Computed values

crystal; symmetry; theory; incompressibility [GPa]
tetragonal BeCdSnPbAs₄; I-4, No. 82; MACE-MPA-0 (machine-learned potential); 55